[r²SCAN] RaPdTl [C2/m, No. 12], (101̄) surface plane: vacuum work function = 2.21 eV
[GGA-PBE] CsNi2S2 [I4/mmm], (101) surface: vacuum work function = 3.76 eV
[r²SCAN+rVV10] CsRu₄As₃ [P4/mmm, No. 123], (001) surface plane: vacuum work function = 1.37 eV
[GGA-PBE] KBaPt2 [Pmmn], (101) surface: vacuum work function = 1.71 eV
[r²SCAN+rVV10] YbPt [Pm3̄m, No. 221], (110) surface plane: vacuum work function = 3.21 eV
[r²SCAN] FeSi-type PtGa, (110) surface plane: vacuum work function = 4.79 eV
[r²SCAN+rVV10] B2 IrAl [Pm3̄m, No. 221], (210) surface plane: vacuum work function = 4.66 eV
[r²SCAN] CaLu₂Cu₃Si₃ [P6̄m2, No. 187], (0001) surface plane: vacuum work function = 2.03 eV
[r²SCAN+rVV10] CaBeSi [P4/nmm, No. 129], (001) surface plane: vacuum work function = 2.32 eV
[r²SCAN] YSc4CO4 [I4/m], (001) surface: vacuum work function = 2.68 eV
[GGA-PBE] LiBaCuGe [P2₁/m, No. 11], (101̄) surface plane: vacuum work function = 2.48 eV
[r²SCAN] AcCuGe [P6₃/mmc, No. 194], (101̄2) surface plane: vacuum work function = 3.24 eV
[r²SCAN+rVV10] Ba₃PtO [Cmcm, No. 63], (011) surface plane: vacuum work function = 2.66 eV
[r²SCAN] BaPd₂Si [Pnma, No. 62], (101) surface plane: vacuum work function = 1.98 eV
[r²SCAN] MnGa₄ [Im3̄m, No. 229], (110) surface plane: vacuum work function = 3.90 eV
[r²SCAN] Zr₂Co [I4/mcm, No. 140], (101) surface plane: vacuum work function = 3.71 eV